{"formula": "rutile (titanium dioxide)", "case": "substitutional Mo impurity at the Ti site (Mo_Ti), charge 0, spin 1, about C2h symmetry, nucleus: Ti with 6 O at 1.93 to 1.98 Å, 3.58 Å from the atom with the most spin, mean of 2 alike", "xc": "DFT-HSE06", "remark": "hardly checked against measurements for such a metal", "⁴⁷Ti Fermi contact term a_iso [MHz]": -1.15, "⁴⁷Ti anisotropic hyperfine coupling b (A∥ = a + 2b) [MHz]": -0.28}
{"formula": "tetragonal strontium titanate", "sg": "No. 140", "case": "substitutional Co impurity at the Ti site (Co_Ti), charge -1, spin 2, about C1 symmetry, nucleus: Ti with 6 O at 1.84 to 2.04 Å, 3.87 Å from the atom with the most spin, mean of 3 alike", "xc": "DFT-HSE06", "remark": "hardly checked against measurements for such a metal; the ground state is unsure; some of the distortion may be the host's own", "⁴⁷Ti Fermi contact term a_iso [MHz]": -1.65, "⁴⁷Ti anisotropic hyperfine coupling b (A∥ = a + 2b) [MHz]": -0.27}